Computed values

Within transition-state theory on r2SCAN+rVV10, MoO2Cl2 adsorbed on a full inhibitor layer of CF3COOH (bound by CF3COOH + OH* → C2O2F3* + H2O; 3.6 per nm²), less one molecule per cell, on amorphous Al2O3 surface with an OH density of 7.2 nm⁻² (1.11 nm² cell) (remark: not checked against measurements; one patch of a glass that a learned potential made; the slab has a lower form; with estimated vibrations) is found to have an Arrhenius E_a for molecular desorption at 400 °C of 1.19 eV, a log10 of the frequency factor for molecular desorption in s⁻¹ at 400 °C of 18.5, a lg(k_des/s⁻¹), molecular desorption, T = 250 °C of 7.0, a lg(k_des/s⁻¹), molecular desorption, T = 400 °C of 9.6 and a lg(k_des/s⁻¹), molecular desorption, T = 550 °C of 11.2.
Within transition-state theory on rev-vdW-DF2//r2SCAN+rVV10, HfCl4 adsorbed on a full inhibitor layer of HCOOH (bound by HCOOH + NH2* → CHO2* + NH3; 4.3 per nm²) on amorphous Si3N4 with 4.3 NH2 and 4.3 NH per 100 Å² of surface (1.16 nm² cell) (remark: not checked against measurements; one patch of a glass that a learned potential made; the slab has a lower form; with estimated vibrations) is found to have an Arrhenius E_a for molecular desorption at 250 °C of 1.38 eV, a lg(k_des/s⁻¹), molecular desorption, T = 150 °C of 0.7, a lg(k_des/s⁻¹), molecular desorption, T = 250 °C of 3.8 and a lg(k_des/s⁻¹), molecular desorption, T = 350 °C of 5.9.
Within transition-state theory on optB88-vdW//r2SCAN+rVV10, 1,2-ethanedithiol adsorbed on methylated a-SiO2 representing SiOCH, with surface densities of 2.8 nm⁻² for Si-CH3 and 1.4 nm⁻² for OH (1.45 nm² cell) (remark: not checked against measurements; one patch of a glass that a learned potential made; the slab may have a lower form) is found to have an Arrhenius E_a for molecular desorption at 250 °C of 0.87 eV, a lg(k_des/s⁻¹), molecular desorption, T = 150 °C of 6.0, a lg(k_des/s⁻¹), molecular desorption, T = 250 °C of 8.0, a lg(k_des/s⁻¹), molecular desorption, T = 350 °C of 9.3 and a lg(k_des/s⁻¹), molecular desorption, T = 450 °C of 10.2.
Within transition-state theory on optB88-vdW//r2SCAN+rVV10, dicarbonyl(methylcyclopentadienyl)(nitrosyl)molybdenum adsorbed on amorphous TiO2 surface with an OH density of 4.1 nm⁻² (1.46 nm² cell) (remark: not checked against measurements; one patch of a glass that a learned potential made) is found to have an Arrhenius E_a for molecular desorption at 250 °C of 1.01 eV, a lg(k_des/s⁻¹), molecular desorption, T = 150 °C of 6.2, a lg(k_des/s⁻¹), molecular desorption, T = 250 °C of 8.5, a lg(k_des/s⁻¹), molecular desorption, T = 350 °C of 10.0 and a lg(k_des/s⁻¹), molecular desorption, T = 450 °C of 11.1.
RuO4 adsorbed on a full inhibitor layer of acetylacetone (enol) (bound by Hacac → C5H7O2* + ½ H2; 2.5 per nm²) on clean (0001) surface of ruthenium (1.57 nm² cell) was studied in transition-state theory on r2SCAN+rVV10 (remark: not checked against measurements; with estimated vibrations), where its Arrhenius E_a for molecular desorption at 250 °C equals 1.92 eV, its log10 of the frequency factor for molecular desorption in s⁻¹ at 250 °C equals 17.7, its lg(k_des/s⁻¹), molecular desorption, T = 150 °C equals -5.2, its lg(k_des/s⁻¹), molecular desorption, T = 250 °C equals -0.8 and its lg(k_des/s⁻¹), molecular desorption, T = 350 °C equals 2.1.
Within transition-state theory on optB88-vdW//r2SCAN+rVV10, tetrakis(dimethylamido)hafnium adsorbed on a full inhibitor layer of CF3COOH (bound by CF3COOH → C2O2F3* + ½ H2; 6.1 per nm²), less one molecule per cell, on clean (111) surface of copper (1.48 nm² cell) (remark: not checked against measurements; with estimated vibrations) is found to have an Arrhenius E_a for molecular desorption at 250 °C of 1.26 eV, a lg(k_des/s⁻¹), molecular desorption, T = 150 °C of 7.3, a lg(k_des/s⁻¹), molecular desorption, T = 250 °C of 10.2 and a lg(k_des/s⁻¹), molecular desorption, T = 350 °C of 12.1.
Within transition-state theory on r2SCAN+rVV10, tetrakis(tert-butoxo)hafnium adsorbed on a full inhibitor layer of bis(dimethylamino)dimethylsilane (bound by SiMe2(NMe2)2 + H* → SiC4H12N* + C2H7N; 1.7 per nm²), less one molecule per cell, on amorphous HfO2 surface with an OH density of 6.7 nm⁻² (1.19 nm² cell) (remark: not checked against measurements; crowded by its periodic images; one patch of a glass that a learned potential made; with estimated vibrations) is found to have an Arrhenius E_a for molecular desorption at 250 °C of 1.32 eV, a log10 of the frequency factor for molecular desorption in s⁻¹ at 250 °C of 20.8, a lg(k_des/s⁻¹), molecular desorption, T = 150 °C of 5.1, a lg(k_des/s⁻¹), molecular desorption, T = 250 °C of 8.2 and a lg(k_des/s⁻¹), molecular desorption, T = 350 °C of 10.2.
Tricarbonyl(trimethylenemethane)ruthenium adsorbed on a full inhibitor layer of aniline (bound by aniline → C6H6N* + ½ H2; 2.0 per nm²) on clean (110) surface of tungsten (1.48 nm² cell) was studied in transition-state theory on r2SCAN+rVV10 (remark: not checked against measurements; the adsorbed molecule has taken so much charge that it has all but reacted; with estimated vibrations), where its Arrhenius E_a for molecular desorption at 250 °C equals 5.20 eV, its log10 of the frequency factor for molecular desorption in s⁻¹ at 250 °C equals 20.3, its lg(k_des/s⁻¹), molecular desorption, T = 150 °C equals -41.6, its lg(k_des/s⁻¹), molecular desorption, T = 250 °C equals -29.8 and its lg(k_des/s⁻¹), molecular desorption, T = 350 °C equals -21.7.
HfCl4 adsorbed on a full inhibitor layer of trimethoxy(propyl)silane (bound by Si(nPr)(OMe)3 + H* → SiC5H13O2* + CH4O; 1.8 per nm²), less one molecule per cell, on TiN(111) covered by a complete O layer continuing the N sublattice, with H on one third of the O atoms (1.62 nm² cell) was studied in transition-state theory on rev-vdW-DF2//r2SCAN+rVV10 (remark: not checked against measurements; with estimated vibrations), where its Arrhenius E_a for molecular desorption at 250 °C equals 1.37 eV, its lg(k_des/s⁻¹), molecular desorption, T = 150 °C equals 2.3, its lg(k_des/s⁻¹), molecular desorption, T = 250 °C equals 5.4 and its lg(k_des/s⁻¹), molecular desorption, T = 350 °C equals 7.6.